DFT results

Within HISS, a near-interface V_O–Cl defect in the o-HfO2(100)/a-SiO2 stack (0.7 Å beyond interface 1, inside orthorhombic HfO2) (remark: one site in one model; the same calculation in HSE06 missed its lab check) is found to have a defect charge transition energy (+1/-1) above the valence band edge of orthorhombic HfO2 of 6.28 eV.